Sr₂In₃Ga₅ (space group P4̄m2, #115) by r2SCAN → real relative permittivity (n² − k²) at 633 nm -2.7, dielectric loss factor ε″ at 633 nm wavelength 26
La₂Cu₃Si (space group Fmmm, #69) by r2SCAN → real relative permittivity (n² − k²) at 633 nm -7.8, dielectric loss factor ε″ at 633 nm wavelength 15